First-principles data

| Formula | Symmetry | Functional | Result |
|---|---|---|---|
| tetragonal Ag4Au4Sn | I4/mmm, no. 139 | r²SCAN | mean atomic volume 18.0 Å³ per atom |
| rhombohedral CaLa2N | R3m, no. 160 | r²SCAN+rVV10 | absolute value of the nuclear quadrupole coupling constant of nitrogen 0.036 MHz; highest N NQR frequency 0.027 MHz |
| monoclinic Sb3AsTe6 | P21/m, no. 11 | r²SCAN+rVV10 | effective electron mass in the b direction 0.11 m_e; me* at 4° from a 0.19 m_e; electron effective mass at 4° from c* 0.46 m_e |
| CaBe2Ge2-type HoIr2Si2 | - | r²SCAN | lightness (L*) 76; colour parameter a* 2; colour coordinate b* 4; CIE 1976 a,b chroma 5 |
| triclinic C10H12N4O5S | P1, no. 1 | r²SCAN+rVV10 | avg. Bader vol. (C) 6.8 Å³; avg. Bader vol. (H) 4.5 Å³; avg. Bader vol. (O) 15.8 Å³; avg. Bader vol. (N) 14.3 Å³; avg. Bader vol. (S) 25.3 Å³ |
| tetragonal YMg4Pt2 | P42/mnm, no. 136 | r²SCAN | avg. Bader vol. (Y) 17.7 Å³; avg. Bader vol. (Mg) 6.9 Å³; avg. Bader vol. (Pt) 47.5 Å³ |
| monoclinic Mg2ZrNb3N6 | C2/m, no. 12 | r²SCAN | number of 4d electrons per zirconium atom in filled states 2.4; occupied Zr 4d band center relative to the Fermi level -4.47 eV; number of 4d electrons per niobium atom in filled states 3.4; occupied Nb 4d band center relative to the Fermi level -4.00 eV; number of 2p electrons per nitrogen atom in filled states 4.3; occupied N 2p band center relative to the Fermi level -4.76 eV |
| Sr3CuTa2O9 | C2/m | r²SCAN | effective mass of electrons 4.70 m_e |